First-principles data

Crystal; Case; Theory; Remark; Energy of adsorption before reaction, with negative values for bound states [eV]; Reaction energy relative to the separated reactants [eV]
bare (101̄0) surface of wurtzite ZnO; reaction N2H4 → NHNH2* + H* (dissociative adsorption), 1.34 nm² surface cell; RPBE//r2SCAN+rVV10; not checked against measurements; -1.09; -0.95